HfPbSi2CGe3 (space group Cm) by r2SCAN => DOS near E_F (about ±0.2 eV) 0.115 states/eV per atom